DFT results

1. Pt segregated at the Σ3 (111)[1-10] symmetric tilt grain boundary in fcc Cu, one solute atom per 0.66 nm²: r2SCAN (remark: not checked against measurements) surface segregation energy from a substitutional site in bulk Cu, solute at its most stable site on either fracture surface (negative if bound) -0.16 eV